Computed values

formula	symmetry	functional	result
CoBO3	P21/c	r²SCAN	net magnetic moment μ 0.00 μ_B/atom
RuIrCu2Zn4 intermetallic	P4/mmm	r²SCAN	B_0 175 GPa